1. monoclinic BaYCoMnO5 (space group Cm): r2SCAN+U lattice vibrational free energy at 50 K 51 meV atom⁻¹, lattice vibrational free energy at 100 K 49 meV atom⁻¹, lattice vibrational free energy at 200 K 37 meV atom⁻¹, lattice vibrational free energy at 298 K 17 meV atom⁻¹, lattice vibrational free energy at 600 K -85 meV atom⁻¹, lattice vibrational free energy at 1000 K -278 meV atom⁻¹
2. orthorhombic barium dititanate (space group Pnma), conduction electrons: r2SCAN + spin-orbit coupling Seebeck coefficient (1e+18 cm⁻³ doping, 600 K) -700 μV K⁻¹, Seebeck coefficient (1e+19 cm⁻³ doping, 600 K) -502 μV K⁻¹, Seebeck coefficient (1e+20 cm⁻³ doping, 600 K) -306 μV K⁻¹, Seebeck coefficient (1e+21 cm⁻³ doping, 600 K) -126 μV K⁻¹